Compound  System  Functional  Remark  Result
the reaction RuO(OH)* → RuO* + OH* on Ru/Si-terminated CsCl-type RuSi(110)  -  harmonic transition-state theory on RPBE//rev-vdW-DF2  -  log10 of the forward rate coefficient in s⁻¹ at 200 °C 4.9; log10 of the forward rate coefficient in s⁻¹ at 300 °C 6.3; log10 of the forward rate coefficient in s⁻¹ at 400 °C 7.3; lg(k_rev/s⁻¹) at 300 °C, site-normalised, unit coverages 4.7
the reaction CH3C(CH3)N* → CH3C(CH2)N* + H* on Si-terminated TaSi2(10-12)  -  harmonic transition-state theory on RPBE//rev-vdW-DF2  -  log10 of the forward rate coefficient in s⁻¹ at 200 °C -2.2; log10 of the forward rate coefficient in s⁻¹ at 300 °C 0.3; log10 of the forward rate coefficient in s⁻¹ at 400 °C 2.0
splitting of (CH3)2NNH2* into co-products N(CH3)2* and NH2* on the (111) face of rhodium  -  harmonic transition-state theory on r2SCAN+rVV10//rev-vdW-DF2  the same calculation in rev-vdW-DF2 missed its lab check on barriers; the slab's lower magnetic state isn't used  log10 of the forward rate coefficient in s⁻¹ at 200 °C 9.1; log10 of the forward rate coefficient in s⁻¹ at 300 °C 9.9; log10 of the forward rate coefficient in s⁻¹ at 400 °C 10.4; lg(k_rev/s⁻¹) at 300 °C, site-normalised, unit coverages -1.3; log₁₀ of the surface reaction probability per collision from the gas phase at 300 °C 0.0
surface reaction Ni(cyclo[CCHCHCHCH])_ads → Ni_ads + cyclo[CCHCHCHCH]_ads on Ni(111)  -  harmonic transition-state theory on optB88-vdW//rev-vdW-DF2  the same calculation in rev-vdW-DF2 missed its lab check on barriers; the saddle has no imaginary mode on a rigid slab  log10 of the forward rate coefficient in s⁻¹ at 200 °C 4.4; log10 of the forward rate coefficient in s⁻¹ at 300 °C 5.9; log10 of the forward rate coefficient in s⁻¹ at 400 °C 6.9; lg(k_rev/s⁻¹) at 300 °C, site-normalised, unit coverages 12.2
reaction TiCp2* + H* → Ti(Cp)* + CpH* on N/Ti-terminated TiN(100)  -  harmonic transition-state theory on r2SCAN+rVV10//rev-vdW-DF2  the same calculation in rev-vdW-DF2 missed its lab check on barriers; the saddle is only one stage's, and another may be higher; DFT didn't follow the whole path  log10 of the forward reaction rate per site in s⁻¹ at unit coverages and 200 °C 0.8; log10 of the forward reaction rate per site in s⁻¹ at unit coverages and 300 °C 2.9; log10 of the forward reaction rate per site in s⁻¹ at unit coverages and 400 °C 4.4; lg(k_rev/s⁻¹) at 300 °C, site-normalised, unit coverages 8.5
reaction Al(CH3)2* → Al(CH3)* + CH3* on Al/Ni-terminated NiAl(110) precovered with 6.4 CH per nm²  0.94 nm² cell  harmonic transition-state theory on RPBE//rev-vdW-DF2  the layer has a lower arrangement that the search missed  log10 of the forward rate coefficient in s⁻¹ at 200 °C 7.5; log10 of the forward rate coefficient in s⁻¹ at 300 °C 8.4; log10 of the forward rate coefficient in s⁻¹ at 400 °C 8.9
reaction NiCp2* → Ni(Cp)* + (Cp)* on Ni/Si-terminated NiSi(111)  -  harmonic transition-state theory on RPBE//rev-vdW-DF2  the saddle has no imaginary mode on a rigid slab; the saddle is mainly another motion than the bond's breaking  log10 of the forward rate coefficient in s⁻¹ at 200 °C -3.1; log10 of the forward rate coefficient in s⁻¹ at 300 °C -0.3; log10 of the forward rate coefficient in s⁻¹ at 400 °C 1.7; lg(k_rev/s⁻¹) at 300 °C, site-normalised, unit coverages -17.0; log₁₀ of the surface reaction probability per collision from the gas phase at 300 °C -13.8
the reaction SiHI2* → SiHI* + I* on Si-terminated TiSi(210) (axes b < c < a)  -  harmonic transition-state theory on RPBE//rev-vdW-DF2  a bond is so stretched that an adsorbate may be little more than its pieces; the path may not begin at the reactant's pose  log10 of the forward rate coefficient in s⁻¹ at 200 °C 11.8; log10 of the forward rate coefficient in s⁻¹ at 300 °C 12.0; log10 of the forward rate coefficient in s⁻¹ at 400 °C 12.1